{"formula": "As2O3 (diarsenic trioxide)", "case": "Ge_As (site 2 of 2) in a sheet, on 1 of 8 sublattice sites", "xc": "r²SCAN", "remark": "doubtful", "valence band maximum below the vacuum level [eV]": 6.05}
{"formula": "Ca4CuAg3Co2O4S4", "sg": "C222", "xc": "BEEF-vdW", "remark": "doubtful", "largest atomic spin magnetic moment [μB]": 1.575}
{"formula": "IrCo2NiGa4", "sg": "R-3m", "case": "(10-10) surface, 4.7 Å film", "xc": "r²SCAN", "γ_surf [J m-2]": 1.55}
{"formula": "WMo2VS8", "sg": "P3m1", "case": "W_Mo (q = 0) (site 1 of 2), supercell size: 36 atoms", "xc": "HSE06+D3(BJ)", "net μ_spin per cell [μB]": 3.08, "largest atomic spin magnetic moment [μB]": 1.165}
{"formula": "Ga3AlP2SbAs", "sg": "P1", "xc": "PBEsol", "remark": "doubtful: the gap is so narrow that the bands may be inverted", "effective mass of electrons [m0]": 0.09}
{"formula": "BaPtPd2Ga4", "sg": "R-3m", "case": "Al_Ga (13-fold site), on 1 of 16 sublattice sites", "xc": "PBEsol", "near-Fermi-level density of states (DOS, window half-width ≈ 0.4 eV) [states/eV per atom]": 0.389}
{"formula": "ZnSiO3 (zinc metasilicate)", "sg": "Ibam", "case": "vanadium on the Zn site, on 1 of 8 sublattice sites", "xc": "HSE06", "calculated highest occupied to lowest unoccupied eigenvalue gap [eV]": 1.504, "net μ_spin per cell [μB]": 3, "largest atomic spin magnetic moment [μB]": 2.268}
{"formula": "Hf3Ti4N7", "sg": "R3m", "case": "O substituting for N (site 1 of 7), 4.76% O", "xc": "HSE06", "near-Fermi-level density of states (DOS, window half-width ≈ 0.4 eV) [states/eV per atom]": 0.300}
{"formula": "PtS2Cl2", "sg": "C2/m", "xc": "vdW-DF2", "remark": "doubtful", "hole conductivity effective mass (directional harmonic mean) [m0]": 0.594}
{"formula": "Ru4FeIr4", "sg": "I4/mmm", "case": "(1 0 1) slab, 3.4-Å-thick slab", "xc": "r²SCAN", "remark": "doubtful", "work function Φ [eV]": 4.81}
{"formula": "VZnGa2", "case": "(100) slab, roughly 9 Å in thickness, outermost V sites occupied by Nb", "xc": "HSE06", "remark": "doubtful", "work function Φ [eV]": 4.41}
{"formula": "ScZrRuFe", "sg": "F-43m", "case": "(1 1 0) slab, 6.7-Å-thick slab", "xc": "r²SCAN", "remark": "doubtful: it includes the strain energy of another functional's geometry", "γ_surf [J m-2]": 1.91}
{"formula": "Nb4GaC2P", "sg": "P-6m2", "case": "(11-20) surface, 4.8 Å film", "xc": "r²SCAN", "near-Fermi-level density of states (DOS, window half-width ≈ 0.2 eV) [states/eV per atom]": 0.560}
{"formula": "Fe2P2O7", "sg": "P21/c", "xc": "HSE06", "calculated highest occupied to lowest unoccupied eigenvalue gap [eV]": 3.957, "largest atomic spin magnetic moment [μB]": 3.554}
{"formula": "InGa6Sb7", "sg": "P1", "case": "In_Sb (q = 0) (site 7 of 7), 28-atom simulation cell, with respect to the elemental phases", "xc": "SOGGA", "remark": "doubtful: it includes the strain energy of another functional's geometry", "E_f [eV]": 1.26}
{"formula": "LaIr", "sg": "P63/mmc", "case": "(10-10) surface, 11.5 Å film", "xc": "TM", "near-Fermi-level density of states (DOS, window half-width ≈ 0.2 eV) [states/eV per atom]": 0.550}
{"formula": "SrPdP", "sg": "P2_13", "case": "Ag_Pd, on 1 of 8 sublattice sites", "xc": "PET-OMat-S (machine-learned potential)", "energy of substitution [eV]": 1.14}
{"formula": "CuZnO2", "sg": "P3m1", "xc": "MS2", "near-Fermi-level density of states (DOS, window half-width ≈ 0.4 eV) [states/eV per atom]": 0.732}
{"formula": "HgZn3S3Se", "sg": "R3m", "case": "(11-20) slab, 5.9-Å-thick slab", "xc": "HISS", "calculated E_g^dir [eV]": 3.148}
{"formula": "SnGeSiC7", "sg": "Cm", "xc": "PBEsol", "calculated energy gap [eV]": 0.00}
{"formula": "Nb4ZnAlC2", "sg": "P-6m2", "case": "Ta_Nb (site 1 of 2), on 1 of 16 sublattice sites", "xc": "r2SCAN+SOC", "near-Fermi-level density of states (DOS, window half-width ≈ 0.4 eV) [states/eV per atom]": 0.424}
{"formula": "VIr2Co", "sg": "P4/mmm", "case": "Ti_V, on 1 of 8 sublattice sites", "xc": "r2SCAN+SOC", "remark": "doubtful: it includes the strain energy of another functional's geometry", "energy of substitution [eV]": -0.94}
{"formula": "TaNbW6", "sg": "Imm2", "case": "(010) surface, 9.0 Å film", "xc": "PBEsol", "near-Fermi-level density of states (DOS, window half-width ≈ 0.2 eV) [states/eV per atom]": 0.660}
{"formula": "WGe2 (tungsten digermanide)", "sg": "Pnma", "case": "(1 0 0) slab, 12.7-Å-thick slab", "xc": "TM", "work function Φ [eV]": 4.93}
{"formula": "SbAuF6", "sg": "P-1", "case": "V_Au (q = 0), supercell size: 32 atoms", "xc": "PBEsol", "remark": "doubtful", "net μ_spin per cell [μB]": 1}
{"formula": "Ti2TaC2N", "sg": "P-3m1", "case": "(10-10) surface, 5.3 Å film", "xc": "PBEsol", "near-Fermi-level density of states (DOS, window half-width ≈ 0.2 eV) [states/eV per atom]": 0.527}
{"formula": "Ca2In5Ga", "sg": "I4/mmm", "xc": "PBEsol", "near-Fermi-level density of states (DOS, window half-width ≈ 0.4 eV) [states/eV per atom]": 0.486}
{"formula": "FeCoAs", "sg": "P-62m", "case": "Ni substituting for Fe, 1 in 9", "xc": "PBEsol", "energy of substitution [eV]": -0.05}
{"formula": "Ca2RhAgN", "sg": "P4/mmm", "xc": "MACE-MPA-0 (machine-learned potential)", "G_Hill [GPa]": 33.72, "Young's modulus (Voigt–Reuss–Hill average) [GPa]": 87.10, "elastic stiffness constant C11 [GPa]": 105.2, "elastic stiffness constant C12 [GPa]": 22.58, "elastic stiffness constant C13 [GPa]": 51.20, "elastic stiffness constant C33 [GPa]": 227.1}
{"formula": "CaYSeS", "sg": "R3m", "case": "(11-20) slab, 5.9-Å-thick slab", "xc": "HSE06", "calculated energy gap [eV]": 0.00}
{"formula": "CdHg3Te4", "sg": "Pmn2_1", "case": "I_Te (site 2 of 3), on 1 of 16 sublattice sites", "xc": "r²SCAN", "a-axis length [Å]": 9.360, "b lattice parameter [Å]": 8.121, "lattice parameter c [Å]": 7.640, "average nearest-neighbor distance at the 4-coordinate dopant site [Å]": 3.208, "volume change per atom [%]": 2.275}
{"formula": "Nb2WCrC2", "sg": "P4mm", "case": "(110) surface, 4.4 Å film", "xc": "HISS", "calculated energy gap [eV]": 0.00}